Computed values

Task: estimate the DFT (r2SCAN) result for Ag3(NO3)2(SCN) [P-1].
Answer: ratio of bulk modulus to shear modulus 4.62, vl 3.12 km s⁻¹, vt 1.28 km s⁻¹, average speed of sound 1.45 km s⁻¹, Debye temperature (ΘD) 179 K and κL,min 0.55 W m⁻¹ K⁻¹

Task: estimate the DFT (r2SCAN) result for Ca2Zn3Ga4Si [P-4m2].
Answer: shortest Zn–Ga bond length 2.44 Å, shortest Ga–Si bond length 2.56 Å and shortest Ca–Zn bond length 3.15 Å

Task: estimate the hybrid DFT (HSE06) result for Li10N3Cl [P-6m2].
Answer: calculated electronic band gap 2.50 eV

Task: estimate the r2SCAN+rVV10 result for LiUSn2S5 [Cmc2_1].
Answer: net magnetic moment μ 0.00 μB per atom

Q: What does DFT (r2SCAN) give for Ru2NbSi [P4/mmm]?
A: The interband contribution to ε2 at 3 eV is 22 and the interband contribution to ε2 at 5 eV is 14.

Task: estimate the DFT (r2SCAN) result for V5Mn4Ru [P4/mmm].
Answer: interband contribution to ε2 at 3 eV 23 and interband contribution to ε2 at 5 eV 10

Q: What does DFT (r2SCAN) give for monoclinic Eu2Mo3O12?
A: The Nv at room temperature is 5e+20 cm^-3, the energy separation to the next valence band of the same spin is 0.00 eV and the absolute energy difference between the majority- and minority-spin VBMs is 0.14 eV.

Task: estimate the r2SCAN+rVV10 result for CsTlSiTeSe2 [C2/m].
Answer: average volume of cesium atoms by Bader partitioning 38.5 Å3, average volume of thallium atoms by Bader partitioning 34.3 Å3, average volume of silicon atoms by Bader partitioning 11.5 Å3, average volume of tellurium atoms by Bader partitioning 42.6 Å3 and average volume of selenium atoms by Bader partitioning 40.5 Å3

Task: estimate the DFT (r2SCAN) result for HfZrO4 [I41md].
Answer: average volume of hafnium atoms by Bader partitioning 9.8 Å3, average volume of zirconium atoms by Bader partitioning 9.8 Å3 and average volume of oxygen atoms by Bader partitioning 11.9 Å3

Task: estimate the DFT (r2SCAN) result for Cu2AuGe [Pnma].
Answer: volume-normalised absorption cross-section of a small spherical particle in water over 400–700 nm 16 μm²/μm³ and volume-normalised absorption cross-section of a small spherical particle in water over 700–1350 nm 3.5 μm²/μm³

Task: estimate the DFT (r2SCAN) result for CaTiNbIr2 [I-4m2].
Answer: formation enthalpy -0.68 eV atom⁻¹

Q: What does r2SCAN+U+rVV10 give for Sr2Bi2CuO6 (Bi2201) [Cccm]?
A: The electronic density of states N(EF) with SO coupling is 0.09 per eV per atom.